Ti3Se5 (C2/c), +2.4% uniaxial strain along [010]
functional: PET-OMat-S (machine-learned potential)
energy relative to the unstrained cell: 3.556 meV/atom
uniaxial stress, positive in tension: 2.305 GPa